Simulation summary

According to DFT (r2SCAN), Al on La's site next to interstitial H in hexagonal La2O3 (P-3m1) (charge -1) (remark: such values missed their lab check) has an initial-state O 1s binding-energy shift from the perfect crystal (one atom 0.7 Å from the defect's centre) of 0.06 eV, an initial-state O 1s binding-energy shift from the perfect crystal (one atom 2.6 Å from the defect's centre) of 0.12 eV, an initial-state O 1s binding-energy shift from the perfect crystal (one atom 2.7 Å from the defect's centre) of -0.07 eV, an initial-state O 1s binding-energy shift from the perfect crystal (one atom 2.8 Å from the defect's centre) of -0.07 eV, an initial-state O 1s binding-energy shift from the perfect crystal (mean over 2 atoms 3.4 Å from the defect's centre) of 0.06 eV and an initial-state O 1s binding-energy shift from the perfect crystal (one atom 3.6 Å from the defect's centre) of -0.43 eV.